{"compound": "Na2Zn(PO4)(OH)", "space_group": "P21/c", "method": "r²SCAN shifted to the HSE06 gap", "refractive index at 589 nm (at 27° from c)": 1.56, "refractive index at 589 nm (at 12° from a)": 1.57, "refractive index at 589 nm (along b)": 1.58}
{"compound": "AuCl", "space_group": "I41/amd", "method": "r²SCAN+rVV10 shifted to the HSE06 gap", "refractive index at 589 nm (across c)": 2.48, "refractive index at 589 nm (along c)": 2.72}
{"compound": "Pb2HfTiO6", "space_group": "I4mm", "method": "r²SCAN shifted to the HSE06 gap", "refractive index at 589 nm (across c)": 2.48, "refractive index at 589 nm (along c)": 2.46}
{"compound": "F10MoRb4", "space_group": "Cm", "method": "r²SCAN shifted to the HSE06 gap", "refractive index at 589 nm (perpendicular to the bc plane)": 1.52, "refractive index at 589 nm (along b)": 1.56, "refractive index at 589 nm (along c)": 1.57}
{"compound": "Br3ClOs", "space_group": "Cc", "method": "r²SCAN+rVV10 shifted to the HSE06 gap", "refractive index at 589 nm (at 19° from c)": 1.38, "refractive index at 589 nm (nearly perpendicular to the ac plane)": 2.25, "refractive index at 589 nm (at 18° from a)": 2.61}
{"compound": "C15H13NiS4", "space_group": "P-1", "method": "r²SCAN+rVV10 shifted to the HSE06 gap", "refractive index at 589 nm (at 14° from b)": 1.73, "refractive index at 589 nm (at 45° from a)": 2.16, "refractive index at 589 nm (at 35° from c)": 2.64}
{"compound": "AsCs2Tl", "space_group": "Amm2", "method": "r²SCAN+rVV10 shifted to the HSE06 gap", "refractive index at 589 nm (along a)": 3.33, "refractive index at 589 nm (along b)": 2.44, "refractive index at 589 nm (along c)": 3.02}
{"compound": "HgCdGeSe4", "space_group": "I-4", "method": "r²SCAN+rVV10 shifted to the HSE06 gap", "refractive index at 589 nm (across c)": 3.19, "refractive index at 589 nm (along c)": 3.13}
{"compound": "AmCeO7Zr2", "space_group": "Imma", "method": "r²SCAN+U shifted to the HSE06 gap", "refractive index at 589 nm (along a)": 2.14, "refractive index at 589 nm (along b)": 2.14, "refractive index at 589 nm (along c)": 2.15}
{"compound": "MoNb12O33", "space_group": "P1", "method": "r²SCAN shifted to the HSE06 gap", "refractive index at 589 nm (at 7° from a)": 2.25, "refractive index at 589 nm (at 21° from b)": 2.27, "refractive index at 589 nm (at 13° from c)": 2.32}
{"compound": "C6H16I4N2Pb", "space_group": "P21/c", "method": "r²SCAN shifted to the HSE06 gap with spin–orbit coupling", "refractive index at 589 nm (nearly perpendicular to the bc plane)": 2.11, "refractive index at 589 nm (at 4° from c)": 2.21, "refractive index at 589 nm (along b)": 2.22}
{"compound": "C24H16Cl4Hg2N6", "space_group": "P-1", "method": "r²SCAN+rVV10 shifted to the HSE06 gap", "refractive index at 589 nm (at 49° from a)": 1.81, "refractive index at 589 nm (at 47° from c)": 2.07, "refractive index at 589 nm (at 43° from a)": 2.16}
{"compound": "1T-CCl2Sc2", "method": "r²SCAN+rVV10 shifted to the HSE06 gap", "refractive index at 589 nm (across c)": 3.97, "refractive index at 589 nm (along c)": 2.64}
{"compound": "AlBa2O5Y", "space_group": "P21/c", "method": "r²SCAN shifted to the HSE06 gap", "refractive index at 589 nm (at 9° from a)": 1.88, "refractive index at 589 nm (along b)": 1.89, "refractive index at 589 nm (nearly perpendicular to the ab plane)": 1.91}
{"compound": "O2Pd", "space_group": "P63mc", "method": "r²SCAN+rVV10 shifted to the HSE06 gap", "refractive index at 589 nm (across c)": 3.48, "refractive index at 589 nm (along c)": 2.71}
{"compound": "C17H15ClO2S", "space_group": "P-1", "method": "r²SCAN+rVV10 shifted to the HSE06 gap", "refractive index at 589 nm (at 43° from a)": 1.78, "refractive index at 589 nm (at 38° from b)": 1.79, "refractive index at 589 nm (at 47° from a)": 1.97}